First-principles data

formula, symmetry, system, theory, volume [Å³/atom]
Fe2CoNi, Cmmm, -, GGA-PBE, 11.3
trigonal In5AlP4As2, P3m1, biaxially strained by -1% in the (0001) plane, MACE-MPA-0 (machine-learned potential), 26.2